Simulation summary

B4PAsBiSb in Pm, no. 6 by PBEsol => enthalpy of mixing ΔH_mix from the R3m end members B4PAsSb2 and B4PAsBi2 2.370 meV/atom